Simulation summary

Crystal  Space group  Method  Remark  Energy relative to the P2/m structure [meV/atom]
Ni3Fe  Pmmn  EAM (force field)  -  19.03
CoNi  R-3m  MEAM (force field)  -  -6.34
CoAl  R-3m  WC  doubtful: it includes the strain energy of another functional's geometry  186.4
orthorhombic LaScO3  -  WC  doubtful: it includes the strain energy of another functional's geometry  -201.8